DFT results

Al4GaP4Sb (Cm), -1.5% biaxial strain in the (001) plane by GFN1-xTB (tight binding) → strain energy per atom 3.363 meV per atom, mean biaxial stress (tension positive) -1.658 GPa
Ta2O5 (C2/m) by r2SCAN → lattice parameter a 8.441 angstrom, unit-cell parameter b 6.801 angstrom, c-axis lattice parameter 5.554 angstrom, ρ_calc 5.990 g/cc, mean nearest-neighbour (NN) spacing 1.873 angstrom, cell angle beta (conventional cell) 129.8 degrees [experiment: Ta2O5 (phase not stated): density 8.02 g/cm³]
PdNi9Al2 (P4/mmm), -2% biaxial strain in the (001) plane by EAM (force field) → strain energy per atom 4.537 meV per atom, mean biaxial stress (tension positive) -3.205 GPa
Al2Hf2O7 (C2/m) by r2SCAN (remark: doubtful) → lattice parameter a 7.487 angstrom
Rb2Nb4Cr2O13 (C2/m) by r2SCAN → net magnetic moment μ 0.0 μB per atom
Mg3FeB8 (Cmmm), +1.5% biaxial strain in the (001) plane by PBE → computed bandgap energy 0.0 eV
ZnSc2SiO6 (I4/m), at 4 GPa by LDA → electron band mass 1.29 m0
BiSbSe3, sheet by r2SCAN → E_vac − E_VBM 5.8 eV
MoSeTe (Pm) by PBEsol → D(E) averaged from about 0.4 eV below to about 0.4 eV above E_F 0.347 states/eV per atom
hexagonal Y2O3 (P-3m1) by PET-OMat-S (machine-learned potential) → C44 73.08 GPa
LaLuAl2O6 (I-42m) by MACE-MPA-0+D3(BJ) (machine-learned potential) → ΔE_f -3.5 eV atom⁻¹
Si4C3Ge (P3m1) by LDA → average volume per atom 13 Å³ per atom
Sc2InAl2N5 (Immm) by LDA (remark: doubtful) → hole effective mass (harmonic mean over directions) 0.507 m0
ordered Si0.5Sn0.5 (F-43m) by PBEsol → average volume per atom 27 Å³ per atom
ordered In0.5Ga0.5Te (I222) by vdW-DF-C09 → computed bandgap energy 0.0 eV
TaSe2, 2D sheet by WC → D(E) averaged from about 0.2 eV below to about 0.2 eV above E_F 0.585 states/eV per atom, average in-plane Young's modulus Y_2D 80.30 N/m
B2 LuAu (Pm-3m), +3% biaxial strain in the (001) plane, other dimensions held by LAK → computed bandgap energy 0.0 eV [experiment: unstrained LuAu (CsCl type, Pm-3m): band gap 0 eV (a metal, no gap)]
Ge7C (Amm2) by PBEsol → average volume per atom 20 Å³ per atom
SnSSe, sheet, +2.4% biaxial strain in its plane by rev-vdW-DF2 → strain energy per atom 11.28 meV per atom, average in-plane stress σ_2D (+ tensile, − compressive) 1.703 N/m
Sn2GeC5 (Pmm2) by PBEsol → average volume per atom 15 Å³ per atom
cubic HfO2 (Fm-3m) by GW (G0W0 from LDA) → computed minimum direct band gap 5.519 eV [experiment: HfO2 (phase not stated): smallest direct gap 5.9 eV]
Sr2RuNbO6 (P4/mmm), -1% uniaxial strain along [110] by PBE → average Poisson strain 0.309 %
MgCaO2 (R-3m), +2% biaxial strain in the (11-20) plane by PBE+D3 → electron band mass 0.37 m0
B2 RhAl (Pm-3m), at 15 GPa by PBE → D(E) averaged from about 0.2 eV below to about 0.2 eV above E_F 0.232 states/eV per atom, ⟨v_F⟩ 6.257 10⁵ m/s